Computed values

Within r²SCAN with spin–orbit coupling, YTiAs (I4/mmm, tetragonal) is found to have an orbital magnetic moment of titanium with spins along [1 −1 0] of -0.016 Bohr magnetons and an orbital magnetic moment of titanium with spins along [110] of -0.022 Bohr magnetons.

Fe3PdAl4 (P2/m) was studied in r²SCAN with spin–orbit coupling, where its m_L(Pd) with the spin axis along [1 0 −0.02] equals 0.004 Bohr magnetons.

ordered FeRh2In0.5Al0.5 (P4/mmm, tetragonal) was studied in r²SCAN with spin–orbit coupling, where its orbital contribution to the Rh magnetic moment with spins oriented along the c axis equals 0.032 Bohr magnetons and its μ_orb of Rh (spins ∥ a) equals 0.034 Bohr magnetons.

Within r²SCAN with spin–orbit coupling, Ni3Mn3S8 (R-3m, rhombohedral) is found to have an orbital contribution to the Mn magnetic moment with spins oriented along the c axis of 0.005 Bohr magnetons and a μ_orb of Mn (spins ∥ a) of 0.004 Bohr magnetons.

CrFeNi (I4mm) was studied in r²SCAN with spin–orbit coupling, where its orbital contribution to the Cr magnetic moment with spins oriented along the c axis equals -0.015 Bohr magnetons, its orbital contribution to the Fe magnetic moment with spins oriented along the c axis equals 0.048 Bohr magnetons, its orbital contribution to the Ni magnetic moment with spins oriented along the c axis equals 0.040 Bohr magnetons, its μ_orb of Cr (spins ∥ a) equals -0.010 Bohr magnetons and its μ_orb of Fe (spins ∥ a) equals 0.042 Bohr magnetons.

Within r²SCAN with spin–orbit coupling, Ti2Mn3Al (P6_3/mmc, hexagonal) is found to have an orbital magnetic moment of manganese with spins along [110] of 0.008 Bohr magnetons and an orbital contribution to the Mn magnetic moment with spins oriented along the c axis of 0.008 Bohr magnetons.

Within r²SCAN with spin–orbit coupling, BiMnS2Cl (Pnma, orthorhombic) is found to have a m_L(Mn) with the spin axis along [1 0.21 0] of 0.006 Bohr magnetons and a m_L(Mn) with the spin axis along [−0.04 1 0] of 0.005 Bohr magnetons.

Within r²SCAN with spin–orbit coupling, FeCu3 (P4/mmm, tetragonal) is found to have an orbital contribution to the Fe magnetic moment with spins oriented along the c axis of 0.058 Bohr magnetons and a μ_orb of Fe (spins ∥ a) of 0.047 Bohr magnetons.